Calculated properties

Compound, Space group, System, Theory, Remark, E − E_FM (FM-initialized reference) [meV per Mn atom]
MnW₅, "Cmmm, orthorhombic", without spin polarization, DFT (r2SCAN), doubtful: it includes the strain energy of another functional's geometry, 354.1
Mn₃GeSn₂, "P6/mmm, hexagonal", "AFM, alternating (0001) planes", DFT (LDA), doubtful: it includes the strain energy of another functional's geometry, 35.86
MnPtS₂, "R-3m, rhombohedral", without spin polarization, mBEEF, doubtful: it includes the strain energy of another functional's geometry, 996.9
Mn₂B₃, "Cmcm, orthorhombic", without spin polarization, DFT (r2SCAN), doubtful: it includes the strain energy of another functional's geometry, 551.8
Mn₂Ga₃, "P-3m1, trigonal", without spin polarization, DFT (LDA), doubtful: it includes the strain energy of another functional's geometry, 99.26
MnGaAl₃, "Imma, orthorhombic", "AFM, alternating (110) planes", DFT (LDA), doubtful: it includes the strain energy of another functional's geometry, -1.43
HfZr₂Mn₃, "P-3m1, trigonal", without spin polarization, DFT-PBEsol, -, 13.22
Mn₂Sn, "P-62m, hexagonal", without spin polarization, DFT (r2SCAN), doubtful: it includes the strain energy of another functional's geometry, 1205